rock-salt TiN (space group Fm-3m) was studied in DFT-PBE, where its density of states within about 0.2 eV of the Fermi level equals 0.408 states/eV per atom, its mean Fermi velocity equals 7.231 10⁵ m/s, its Drude plasma energy (mean over directions) equals 7.875 eV and its resistivity times mean free path, ρλ (mean over directions) equals 5.960 10⁻¹⁶ Ω m². When it is measured, the plasma energy is 7 eV.

AlB2-type TiB2 (space group P6/mmm) (+1% biaxial strain in the (0001) plane) was studied in WC, where its density of states within about 0.2 eV of the Fermi level equals 0.129 states/eV per atom.

Within PW91, PdNiSn2 (space group P-3m1) is found to have a density of states within about 0.2 eV of the Fermi level of 0.485 states/eV per atom and a mean Fermi velocity of 7.523 10⁵ m/s.

Within DFT-PBE, hcp Y (space group P63/mmc) is found to have a density of states within about 0.2 eV of the Fermi level of 1.944 states/eV per atom and a mean Fermi velocity of 2.592 10⁵ m/s.

Within revPBE, A15 V3Ir (space group Pm-3n) is found to have a density of states within about 0.2 eV of the Fermi level of 0.659 states/eV per atom.

ScCuSn (space group F-43m) was studied in DFT (LDA), where its density of states within about 0.2 eV of the Fermi level equals 0.158 states/eV per atom, its mean Fermi velocity equals 3.822 10⁵ m/s, its shear modulus (Hill average) equals 63.93 GPa, its Young's modulus (Hill average) equals 159.6 GPa, its elastic constant C11 equals 189.2 GPa and its elastic constant C12 equals 63.83 GPa.

Within DFT-PBE, AgAl4 (space group I4/mmm) (on the lattice of CuAl4) is found to have a density of states within about 0.2 eV of the Fermi level of 0.309 states/eV per atom.

HfNbC (space group R3m) was studied in optB88-vdW, where its density of states within about 0.2 eV of the Fermi level equals 0.671 states/eV per atom and its mean Fermi velocity equals 3.769 10⁵ m/s.

Within DFT (LDA), face-centered cubic Pt (at 20 GPa) is found to have a density of states within about 0.2 eV of the Fermi level of 1.582 states/eV per atom, a mean Fermi velocity of 4.861 10⁵ m/s, a Drude plasma energy (mean over directions) of 9.614 eV and a resistivity times mean free path, ρλ (mean over directions) of 3.257 10⁻¹⁶ Ω m². Experiment gives Pt (Fm-3m) at ambient pressure a plasma energy of 5.1 eV.

Within DFT-PBEsol, Mo3Ag (space group Cmmm) is found to have a density of states within about 0.2 eV of the Fermi level of 0.660 states/eV per atom, a mean Fermi velocity of 5.898 10⁵ m/s, a shear modulus (Hill average) of 50.59 GPa, a Young's modulus (Hill average) of 141.1 GPa, a Drude plasma energy (mean over directions) of 6.685 eV and a resistivity times mean free path, ρλ (mean over directions) of 7.640 10⁻¹⁶ Ω m².

Within DFT-PBE, L12 TaCo3 (space group Pm-3m) (-1% uniaxial strain along [001]) is found to have a density of states within about 0.2 eV of the Fermi level of 0.991 states/eV per atom, a mean Fermi velocity of 2.455 10⁵ m/s, an energy relative to the unstrained cell of 1.026 meV/atom and a uniaxial stress, positive in tension of -2.559 GPa.

LiPd (space group P-6m2) was studied in DFT-PBE, where its density of states within about 0.2 eV of the Fermi level equals 0.321 states/eV per atom, its mean Fermi velocity equals 7.414 10⁵ m/s, its Drude plasma energy (mean over directions) equals 5.966 eV, its Drude plasma energy (in the basal plane) equals 6.908 eV, its Drude plasma energy (along c) equals 3.367 eV and its resistivity times mean free path, ρλ (mean over directions) equals 12.00 10⁻¹⁶ Ω m².

MoNbAlC (space group P-6m2) was studied in DFT-PBEsol, where its density of states within about 0.2 eV of the Fermi level equals 0.420 states/eV per atom, its shear modulus (Hill average) equals 127.4 GPa, its Young's modulus (Hill average) equals 313.7 GPa, its elastic constant C11 equals 349.6 GPa, its elastic constant C12 equals 86.22 GPa and its elastic constant C13 equals 139.7 GPa.

Within DFT-PBEsol, AgCd (space group Pm-3m) (+2.4% uniaxial strain along [111], other dimensions held) is found to have a density of states within about 0.2 eV of the Fermi level of 0.249 states/eV per atom, a mean Fermi velocity of 15.44 10⁵ m/s, a Drude plasma energy (mean over directions) of 9.174 eV, a Drude plasma energy (in the basal plane) of 9.157 eV, a Drude plasma energy (along c) of 9.209 eV and a resistivity times mean free path, ρλ (mean over directions) of 8.942 10⁻¹⁶ Ω m².

Within MS2, alpha-Hf is found to have a density of states within about 0.2 eV of the Fermi level of 0.749 states/eV per atom and a mean Fermi velocity of 3.839 10⁵ m/s.

fluorite-type PtAl2 (space group Fm-3m) (+4.5% biaxial strain in the (110) plane) was studied in DFT-r2SCAN, where its density of states within about 0.2 eV of the Fermi level equals 0.385 states/eV per atom, its mean Fermi velocity equals 9.874 10⁵ m/s and its mean in-plane stress, positive in tension equals 5.466 GPa.

Ta2RuCu (space group I4/mmm) was studied in AM05, where its density of states within about 0.2 eV of the Fermi level equals 0.706 states/eV per atom and its mean Fermi velocity equals 4.764 10⁵ m/s.

Within DFT-PBEsol, MoH2 (space group Fm-3m) is found to have a density of states within about 0.2 eV of the Fermi level of 0.401 states/eV per atom, a mean Fermi velocity of 5.848 10⁵ m/s, a shear modulus (Hill average) of 96.76 GPa, a Young's modulus (Hill average) of 254.1 GPa, a Drude plasma energy (mean over directions) of 7.449 eV and a resistivity times mean free path, ρλ (mean over directions) of 5.537 10⁻¹⁶ Ω m².

TiMo2 (space group I4/mmm) was studied in DFT-PBE, where its density of states within about 0.2 eV of the Fermi level equals 0.808 states/eV per atom and its mean Fermi velocity equals 4.701 10⁵ m/s.

AlB2-type TaB2 (space group P6/mmm) (at 6 GPa) was studied in DFT-r2SCAN, where its density of states within about 0.2 eV of the Fermi level equals 0.313 states/eV per atom and its mean Fermi velocity equals 9.178 10⁵ m/s.

Within TPSS, NiAs-type VP is found to have a density of states within about 0.2 eV of the Fermi level of 0.576 states/eV per atom.

Within DFT-r2SCAN, W2Al3 (space group I4/mmm) is found to have a density of states within about 0.2 eV of the Fermi level of 0.429 states/eV per atom, a shear modulus (Hill average) of 73.16 GPa, a Young's modulus (Hill average) of 191.5 GPa, an elastic constant C11 of 201.9 GPa, an elastic constant C12 of 166.4 GPa and an elastic constant C13 of 114.4 GPa.

Within DFT (LDA), fluorite-type LaH2 (space group Fm-3m) is found to have a density of states within about 0.2 eV of the Fermi level of 0.312 states/eV per atom, a mean Fermi velocity of 5.149 10⁵ m/s, a shear modulus (Hill average) of 32.76 GPa, a Young's modulus (Hill average) of 85.02 GPa, an elastic constant C11 of 94.87 GPa and an elastic constant C12 of 57.59 GPa.

Ta2RuAl (space group I4/mmm) was studied in DFT-r2SCAN, where its density of states within about 0.2 eV of the Fermi level equals 0.972 states/eV per atom, its mean Fermi velocity equals 4.059 10⁵ m/s, its Drude plasma energy (mean over directions) equals 5.706 eV, its Drude plasma energy (in the basal plane) equals 5.702 eV, its Drude plasma energy (along c) equals 5.715 eV and its resistivity times mean free path, ρλ (mean over directions) equals 7.561 10⁻¹⁶ Ω m².